First-principles data

## Ge on Ti's site in amorphous TiSi, mean over sites
r2SCAN meta-GGA results
remark: not checked against measurements; a learned potential made the glass; only 2 sites gave a value; sites were chosen for an easy hop of the host's atom
barrier to jump into a neighbouring Ti vacancy: 0.33 eV